First-principles data

With DFT-LDA, we obtain for an Ag substitutional on Mg in MgC2 in P42/mnm (1 in 16) a computed largest Eg near the Fermi energy of 1.031 eV and a computed energy gap between occupied and unoccupied states of 0.128 eV. With HSE06 hybrid DFT, we obtain for the (100) surface of LaPdGa2Si in Imm2 (12.5 Å film) an electronic DOS in a window of about ±0.2 eV centered on the Fermi energy of 0.312 states/eV per atom. With HSE06 hybrid DFT, we obtain for Mg2CeSi2 in P4/mmm an electronic DOS in a window of about ±0.4 eV centered on the Fermi energy of 0.274 states/eV per atom, a spin polarization near EF of 0.96 % and a maximum local spin moment of 0.975 μ_B. With DFT (PBEsol), we obtain for CoPt2(10-10) in P-62m (12.6 Å film) a specific surface energy of 2.1 J m⁻². Calculations on MgAl2O4 in Cmcm with DFT-LDA yield a computed largest Eg near the Fermi energy of 5.243 eV and a computed energy gap between occupied and unoccupied states of 5.243 eV. Calculations on neutral Cu on the Zn site (next to 7 Cu, 1 Pt and 4 Zn) in PtCu5Zn6 in Immm (36-atom cell) with r2SCAN meta-GGA (remark: doubtful: it relaxed to a cell whose proportions differ from the given one's by over 8%) yield an electronic DOS in a window of about ±0.4 eV centered on the Fermi energy of 0.263 states/eV per atom. With HSE06 hybrid DFT, we obtain for a (110) film of PtAg (about 8 Å thick ({100} on the underlying cubic axes)) a computed energy band gap of 0.0 eV. With DFT (PBEsol), we obtain for Hf4IrAs(1 0 1) in P4/mcc (6.3 Å film) a specific surface energy of 2.0 J m⁻².